Simulation summary

| compound | space group | functional | atomic volume [Å³ per atom] |
|---|---|---|---|
| NiAuAg6In4 | Cm | PBEsol | 18 |